cubic V3Fe (space group Pm-3n), nickel-for-iron substitution (Ni_Fe), 1/8 substitution by r²SCAN -> ΔE_sub -0.62 eV
tetragonal HfTi3N4 (space group I4/mmm), carbon-for-nitrogen substitution (C_N) (next to 1 Hf and 5 Ti), 1/16 substitution by OFR2 (remark: doubtful: it includes the strain energy of another functional's geometry) -> ΔE_sub 1.56 eV
orthorhombic CsMg2Cd2As3 (space group Pmmm), aluminum-for-cadmium substitution (Al_Cd), 1/8 substitution by GGA-PBEsol (remark: doubtful) -> ΔE_sub 0.02 eV
tetragonal SnS2 (tin disulfide) (space group I41/amd), calcium-for-tin substitution (Ca_Sn), 1/8 substitution by vdW-DF3-opt1 -> ΔE_sub -0.71 eV
MnAl (space group Pm-3m), Be substituting for Al, 1 in 16 by r2SCAN+rVV10 -> ΔE_sub 0.60 eV
monoclinic Mg2Zn4Se3Te3 (space group Cm), antimony-for-tellurium substitution (Sb_Te) (next to 4 Zn), 1/9 substitution by r²SCAN (remark: doubtful) -> ΔE_sub 1.72 eV
A15 Cr3Ge, copper-for-germanium substitution (Cu_Ge), 1/8 substitution by OFR2 (remark: doubtful: it includes the strain energy of another functional's geometry) -> ΔE_sub 1.23 eV
D019 MoIr3, platinum-for-iridium substitution (Pt_Ir), 1/18 substitution by PET-MAD-S 1.6 (machine-learned potential) -> ΔE_sub 0.23 eV
triclinic AuSb2S2 (space group P-1), nickel-for-gold substitution (Ni_Au), 1/6 substitution by LDA (remark: doubtful: it includes the strain energy of another functional's geometry) -> ΔE_sub -0.24 eV
monoclinic In5Ga2Sn4 (space group C2/m), lead-for-tin substitution (Pb_Sn) (8-fold site), 1/12 substitution by MS-B86bl (remark: doubtful: it includes the strain energy of another functional's geometry) -> ΔE_sub 0.09 eV
tetragonal ScAl2Si (space group P4/mmm), tin-for-aluminum substitution (Sn_Al), 1/16 substitution by r2SCAN+SOC -> ΔE_sub 0.54 eV
monoclinic SnGeSi4 (space group Pm), phosphorus-for-silicon substitution (P_Si) (site 4 of 8), 1/16 substitution by r2SCAN+rVV10 -> ΔE_sub 0.43 eV